First-principles data

optB88-vdW//rev-vdW-DF2 predicts that the elementary step CH3CH(CH3)NC(C)NCH(CH3)CH3* → CH3CH(CH3)NCC* + CH3CH(CH3)N* on CoSi2(110) with mixed Co/Si termination (remark: not checked against measurements) has a reaction energy (each species adsorbed separately) of -0.04 eV.
r2SCAN+rVV10 predicts that a coherent, periodic (001) multilayer of perovskite-phase SrTiO3 and SrHfO3 (2 and 2 cation planes in turn, stress-free, space group Pmc21) (remark: not checked against measurements) has a mean bond length of Sr of 2.710 Å, a shortest bond of Sr of 2.518 Å, an effective coordination number of Sr of 9.6, a largest displacement of Sr from its ideal site of 0.23 Å, a mean bond length of Ti of 1.937 Å and a shortest bond of Ti of 1.862 Å.
harmonic transition-state theory on rev-vdW-DF2 gives CH3CH2I* dissociation to CH3CHI* + H* at the (111) surface of platinum (remark: this method missed its lab check on barriers) a log10 of the forward rate constant in s⁻¹ (200 °C) of 3.1, a log10 of the forward rate constant in s⁻¹ (300 °C) of 4.8, a log10 of the forward rate constant in s⁻¹ (400 °C) of 6.0, a log10 of the backward rate constant in s⁻¹ (300 °C, per site at unit coverages) of 1.9 and a log10 of the reaction probability per collision from the gas (300 °C) of -1.2.
r2SCAN on r2SCAN+rVV10 geometries predicts that a Cl atom (in ClF, which has no bond to the surface; bonded to F; accepting an H bond from O) of reacted ClF3 (split into ClF2 (on La) and F (on La)) on (0001)-oriented hexagonal La2O3 with a hydroxylated surface carrying 10.0 OH sites per nm² (adsorbate coverage of 0.83 per nm²) (remark: one of several forms of this termination; the surface is metastable, as it has a lower form; other products may be lower; a little less sure, as it converged slowly) has a Bader charge of Cl (with the core hole, counting its charge) of 0.73 e and an adsorbate's gain of Bader electrons with the core hole (which overstates the charge transfer) of 0.13.
PBE0-D3(BJ)/SMD//B3LYP-D4 gives the wet-etch step in which aqueous HF2⁻ breaks the Sn-O bond of the SnO2 cluster model SnF3-OSn(OH)3 (3 additional explicit waters, etchant concentration 1 mol/L, via initial coordination of the entering group to the metal) (remark: this method missed its lab check; includes the metal's uptake of water; the metal may hold too few waters; forms with a further bridge, which can be much lower, were left out) a Gibbs energy of the reactant complex relative to the separated reactants (25 °C) of -153.2 kJ/mol, a Gibbs energy of the first transition state relative to the separated reactants (Sn-F forms and H transfer, 25 °C) of -103.3 kJ/mol, a Gibbs energy of the first intermediate relative to the separated reactants (with the bond whole and a new group other than water on the metal, 25 °C) of -182.4 kJ/mol, a Gibbs energy of the second transition state relative to the separated reactants (Sn-F forms, Sn-O breaks and H transfer, 25 °C) of -101.8 kJ/mol, a Gibbs energy of the second intermediate relative to the separated reactants (with the bond whole and a new group other than water on the metal, 25 °C) of -195.1 kJ/mol and a Gibbs energy of the third transition state relative to the separated reactants (Sn-O breaks, 25 °C) of -108.5 kJ/mol.
RPBE//r2SCAN+rVV10 predicts that the etch step (*Si)2(*SiI)SiI + Br(g) → (*Si)2SiIBr + *SiI• (Br• breaking the Si-Si dimer bond) on Si(100) 2×1 with both atoms of every dimer bearing one I (lateral cell area of 1.18 nm²) (remark: not checked against measurements; a ligand bridges two atoms, which the equation doesn't show; includes the strain of a crowded layer; without the halogen atom's spin-orbit coupling) has a reaction energy (from the separated reactants to the product) of 1.10 eV.
DFT (r2SCAN) predicts that NbAl3 (space group I4/mmm, no. 139) (D0₂₂ structure, uniaxial compression along [100], other stresses relaxed) (remark: past the first instability in r2SCAN) has a strain energy (at 12% compressive strain) of 164.3 meV/atom, a strain energy (at 13% compressive strain) of 190.2 meV/atom and a strain energy (at 14% compressive strain) of 215.3 meV/atom.
PBE0-D3(BJ)/SMD//B3LYP-D4 predicts that the aqueous cleavage of the Ge-Si bond of Ge(OH)3-SiH3 (a cluster model of SiGe) by NH2O⁻ (3 further explicit waters, etchant at 1 mol/L, associative path) (remark: this method missed its lab check) has a Gibbs energy of the reactant complex relative to the separated reactants (25 °C) of -17.4 kJ/mol, a Gibbs energy of the first transition state relative to the separated reactants (Ge-O forms, 25 °C) of -0.3 kJ/mol, a Gibbs energy of the first intermediate relative to the separated reactants (adduct, 25 °C) of 0.7 kJ/mol, a Gibbs energy of the second transition state relative to the separated reactants (Ge-Si breaks, 25 °C) of 88.3 kJ/mol, a Gibbs energy of the second intermediate relative to the separated reactants (with the bond broken and a new group on the center, 25 °C) of 77.4 kJ/mol and a Gibbs energy of the third transition state relative to the separated reactants (H transfer, 25 °C) of 75.9 kJ/mol.